Simulation summary

compound, system, functional, remark, out-of-plane IR intensity per cell [km/mol]
hydroxylated (101) face of α-cristobalite SiO2 with 4.9 OH nm⁻² present as single silanols, "band of the antisymmetric C-H stretch of CH3 bonded to Ga (4 modes per cell) at the reacting site after the step O-SiMe3* + GaMe3 → O-GaMe2* + SiMe4 (earlier: SiMe3(NMe2) binds at O-H and loses NMe2 as HNMe2), 1.6 nm² cell", PBEsol, not checked against measurements; the product may have lower forms, 5.4